Calculated properties

| compound | symmetry | case | functional | result |
|---|---|---|---|---|
| Th4Si3S | I4/mmm | - | r2SCAN+rVV10 | density 8.18 g/cm³; energy above competing phases -4 meV/atom; cohesive energy 6.46 eV/atom; states at Fermi level 0.41 per eV per atom |
| alpha-manganese molybdate | - | (010) surface | DFT-r2SCAN | surface energy 0.36 J/m2 |
| HfZrAs | Pnnm | - | DFT-r2SCAN | volume 20.0 Å³/atom |
| CrVMoO7 | P-1 | - | r2SCAN+U | shear modulus 30 GPa; Young's modulus 82 GPa |
| monoclinic AgBO2 (silver metaborate) | #9 | - | an optimally tuned hybrid (PBE-based) | tuned share of exact exchange at short range 39.2 %; spread of the Wannier function that it's tuned on 0.76 Å² |
| NiAl2Se4 | P-3m1 | - | DFT-HSE06 | calculated least direct gap 2.30 eV |
| triclinic Ag4ScIr3(SO4)8 | #2 | treated as non-magnetic | r2SCANh | density 4.94 g/cm³ |
| monoclinic Y5NiS4 | #12 | (31-2) surface | the study of adsorption in HSE06 (starting from r2SCAN's structures) | adsorption energy of CO by HSE06 -2.172 eV |